BiGaO2S (space group P4mm), P substituting for S, 1 in 6 by r2SCAN => energy of substitution 2.6 eV
Pd2Au (space group I4/mmm), Zr substituting for Au, 1 in 9 by r2SCAN (remark: doubtful) => energy of substitution -3.7 eV
Y-Pt-Pd compound YPt₅Pd₂ (space group Pbam, No. 55), Au_Pd, 1 in 8 by MACE-MPA-0 (machine-learned potential) => energy of substitution 0.2 eV
ordered In₀.₅Al₀.₅P₀.₅As₀.₅ (space group I2₁2₁2₁, No. 24), Sb_As, 1 in 10 by TASK => calculated largest energy gap near the Fermi level 2.326 eV, calculated HOMO-LUMO energy gap ΔE_HL 2.326 eV